DFT results

Crystal & Symmetry & System & Method & Remark & Result \\
\hline
c-boron nitride & - & F-on-N substitution, neutral, 1e20 defects/cm³ & r²SCAN + T-matrix and Boltzmann transport & this method missed its lab check; rough, as a distortion around the defect is nearly unstable & phonon thermal conductivity degradation (T = 300 K) 60 %; 300 K thermal resistivity rise due to defects 1.8 m K/kW \\
free-standing (110) slab of cubic (Fm-3m) ZrO2 with 7 cation layers & - & bare, held to its symmetry & r²SCAN+rVV10 & not checked against measurements; keeps its phase only while its symmetry is held & average bond distance in metal layer 1 counting inward from the surface (mean of top and bottom) 2.118 Å; average bond distance in metal layer 2 counting inward from the surface (mean of top and bottom) 2.194 Å; average bond distance in metal layer 3 counting inward from the surface (mean of top and bottom) 2.198 Å; average bond distance in metal layer 4 counting inward from the surface (mean of top and bottom) 2.203 Å \\
*CHCHCHCCH decomposition to *CHCHCHC + *CH over the Ni/Si-terminated (010) facet of NiSi (lattice constants b < a < c) & - & - & r²SCAN+rVV10//rev-vdW-DF2 & not checked against measurements; the surface itself rearranges & reaction energy at infinite separation of the adsorbed species -0.55 eV \\
(Y, Sc)-codoped HfO2 in the antipolar Pbca structure (3.12% and 3.12% cation substitution, respectively, with compensating vacancies at 1.56% of O sites) & - & stress-free, one quasi-random Hf30YScO63 cell & DFT (PBEsol) & not checked against measurements & min(a_pc, b_pc, c_pc) 5.002 Å; second-longest pseudocubic lattice parameter 5.066 Å; longest pseudocubic lattice parameter 5.222 Å \\
α-alumina & - & H-Mg pair (H_i–Mg_Al), charge +1, spin 1/2, about C1 symmetry, nucleus: Al with 6 O at 1.85 to 1.95 Å, 1.92 Å from the atom with the most spin & hybrid DFT (HSE06) & this charge is never the stable one; the isotropic part lacks core polarization & ²⁷Al Fermi contact coupling A_iso -16.6 MHz; axial hyperfine coupling constant b of ²⁷Al with A∥ = a + 2b 1.05 MHz \\
gas-phase ion-pair formation e⁻ + NMe → N⁺ + CH3⁻ + e⁻ & - & - & ωB97M-V//ωB97X-D3(BJ) & not checked against measurements & 0 K thermochemical threshold energy 17.71 eV \\
silicon & - & Au-Al pair (Au_Si–Al_Si), net spin 1 μB at charge +1 and 2 μB at charge 0 & HISS & the spin is unsure & mass-weighted atomic displacement between the relaxed +1 and 0 charge states 1.90 amu^½ Å; largest single-atom relaxation between charge states +1 and 0 0.10 Å \\
fully strained (unrelaxed in-plane) epitaxial Os layer on Ag(111) & - & - & rev-vdW-DF2 & the same calculation in r2SCAN+rVV10 missed its lab check on wetting & incremental formation energy per atom of layer 1 vs. unstrained bulk metal (negative values indicate wetting) 2.31 eV; per-atom energy of added monolayer 2 with the unstrained bulk metal as zero -0.31 eV; per-atom energy of added monolayer 3 with the unstrained bulk metal as zero 0.15 eV; surface energy change Δγ at 1 ML, with the film metal referenced to its bulk 5.07 J/m^2; per-atom atomization energy of the first adsorbed monolayer, to free atoms and the bare substrate 6.40 eV; energy per atom to bury the first monolayer beneath the top substrate layer -0.44 eV \\
surface reaction CH2C(C)CC_ads → CH2CCC_ads + C_ads over Ru(0001) & - & - & harmonic transition-state theory on optB88-vdW//rev-vdW-DF2 & the same calculation in rev-vdW-DF2 missed its lab check on barriers & log10 of the rate constant of the forward reaction in s⁻¹ at 200 °C 1.3; log10 of the rate constant of the forward reaction in s⁻¹ at 300 °C 3.5; log10 of the rate constant of the forward reaction in s⁻¹ at 400 °C 5.0; log10 k_b (s⁻¹ per site, unit coverages) at 300 °C 1.2 \\
molybdenite (molybdenum disulfide) & P63/mmc, no. 194 & interstitial H & hybrid DFT (HSE06) & - & nearest-neighbor H-S distance (charge state +1) 1.36 Å; nearest-neighbor H-S distance (charge state 0) 1.37 Å; nearest-neighbor H-S distance (charge state -1) 1.41 Å \\
amorphous oxide with a metal composition of In:Ga:Zn = 1:3:6 & - & O atom (bonded to 1 In and 2 Ga; 3.38 Å from the defect) at an O vacancy (charge +2; the missing O was bonded to 1 Ga and 3 Zn; nearest metals Zn at 2.1 Å, Zn at 2.4 Å, Ga at 2.5 Å, Ga at 2.9 Å and Zn at 3.2 Å) & DFT (r2SCAN) & such values missed their lab check; a learned potential made the glass; the structure isn't a minimum in HSE06; includes a lasting rearrangement of the glass & C_Q (e²qQ/h) of ¹⁷O 4.79 MHz; quadrupolar asymmetry 0.66 \\
interstitial hydrogen close to the interface of SiO2 with the (001) face of silicon (model 2) & - & 1.9 Å into the Si from interface 2, bonded to 2 Si at charge +1, bonded to 1 Si at charge -1, Fermi level at the VBM of Si, against H2 molecules & hybrid DFT (HSE06) & one site in one model; not checked against measurements & formation energy (q = +1) 0.31 eV; formation energy (q = 0) 0.91 eV; formation energy (q = -1) 1.73 eV \\